First-principles data

PdNi2V in #123 | RPA@PBEsol (remark: doubtful: it includes the strain energy of another functional's geometry) | enthalpy of mixing ΔH_mix from the Pm-3m end members VPd3 and VNi3: 69.82 meV per atom